[HSE] In2AlSb3 [I-4m2]: computed smallest direct gap = 0.85 eV, computed band gap with SOC = 0.60 eV
[HSE] double perovskite Sr2AlSbO6: computed band gap = 4.2 eV
[HSE] double perovskite La2CoIrO6 (remark: the magnetic order is undecided): largest site-resolved magnetic moment = 2.62 μB, magnetic polarization J = 0.37 T, energy gain of the FM state over the most stable alternative spin configuration = 1 meV per magnetic atom
[r²SCAN, against HSE06's band edges] bixbyite In2O3 [Ia-3], point defect F(i): acceptor level above the VBM = 1.12 eV, energy separation between the deepest defect level and the nearest band edge = 1.12 eV
[r²SCAN] TiCu3Al [P2_1/m]: formation energy from the elements = -0.2 eV per atom
[r²SCAN+rVV10, for its lowest face] PbBiO2Cl [Cmcm]: surface energy = 0.46 J/m2, E_vac − E_VBM for this surface = 6.44 eV
[GGA-PBEsol] HfTi2Ge [Cmcm], (010)-oriented surface: work function = 3.3 eV
[r²SCAN] ZrWMo [Imma], (100) surface: surface energy per unit area = 2.9 J/m2